## ZrMoS2Te2 in Cm, ultrathin sheet, 2 ML
r2SCAN+D3(BJ) results
remark: doubtful
work function: 5.83 eV

## MgHgZn2Se4 in Cm, Ga replacing Hg (Ga_Hg), substituted fraction x = 1/4
DFT-HSE06 results
calculated widest gap near the Fermi level: 1.360 eV
calculated gap between filled and empty levels: 0.000 eV